Y on Zr's site next to a vacancy of O in monoclinic ZrO2 (P21/c) (charge +1, on the O site with 3 Zr at 2.05 to 2.16 Å) was studied in r²SCAN, where its atoms-in-molecules (AIM) charge of one oxygen atom 4.1 Å from the defect's center equals -1.36 e, its atoms-in-molecules (AIM) charge of one zirconium atom 4.4 Å from the defect's center equals 2.66 e, its atoms-in-molecules (AIM) charge of one oxygen atom 4.6 Å from the defect's center equals -1.34 e, its atoms-in-molecules (AIM) charge of one oxygen atom 5.2 Å from the defect's center equals -1.34 e and its atoms-in-molecules (AIM) charge of one zirconium atom 5.3 Å from the defect's center equals 2.66 e.